Simulation summary

Q: What does DFT-r2SCAN give for AlMn3C (No. 221)?
A: The lattice parameter along the a axis is 3.960 Å, the mass per unit volume is 5.449 g/cm³, the avg. NN distance r_NN is 2.144 Å and the average distance between Mn and its 2 nearest neighbours is 1.980 Å.
As measured, AlMn3C (Pm-3m) has a = 3.872 Å (E2_1).

Q: What does HSE06@PBE give for a (010)-oriented surface of ZnCd2S2Se (No. 44) (film thickness 6.1 Å)?
A: The electron affinity (EA) is 3.6 eV.

Q: What does DFT-PBEsol give for a neutral Cu interstitial in fergusonite LaNbO4 (C2/c) (24-atom cell)?
A: The maximum host-atom displacement Δr_max is 0.172 Å.

Q: What does DFT-PBEsol give for a (111)-oriented surface of Ag3Ti (No. 221) (film thickness 7.1 Å)?
A: The electronic DOS in a window of about ±0.2 eV centered on the Fermi energy is 1.291 states/eV per atom, the spin polarization ratio near the Fermi energy is 55.96 % and the largest atomic spin magnetic moment is 1.314 μ_B.

Task: estimate the DFT-PBEsol result for SnGeO4 (Cmmm).
Answer: calculated E_gap 0.9 eV

Task: estimate the DFT-PBEsol result for SnSiC2 (No. 115).
Answer: volume 13 Å³/atom

Q: What does DFT-PBEsol give for a (11-20)-oriented surface of SnGeTe2 (No. 160) (film thickness 4.3 Å)?
A: The surface energy per unit area is 0.3 J/m².

Q: What does DFT-PBEsol give for the (11-20) surface of CuPt-ordered GaAlAs2 (R3m) (10.0 Å film)?
A: The valence band maximum below the vacuum level is 5.1 eV.